Calculated properties

Zr₁₀Al₃Sb₃ in P-62m, hexagonal, Ga on the Al site, 1-in-6 replacement
functional: vdW-DF
remark: doubtful: it includes the strain energy of another functional's geometry
energy of substitution: -0.1 eV

1T-tin diselenide, nanosheet, 2-layer stack
functional: DFT-PBE
electron affinity (EA): 5.1 eV
measured: SnSe2 (P-3m1): electron affinity 5.18 eV (n-type)

(0001)-oriented Sn₃Bi₂ surface in P-3m1, trigonal, film 21.0 angstroms in thickness
functional: DFT-PBE
average nearest-neighbor distance ⟨dNN⟩: 3.140 Å
separation of the film's two opposite outermost atomic planes: 16.83 Å
shortest interatomic distance: 3.083 Å

ThCr2Si2-type BaZn₂P₂, neutral missing P atom, 25-atom host supercell, chemical potentials taken from the elemental phases
functional: DFT-PBEsol
formation energy: 1.9 eV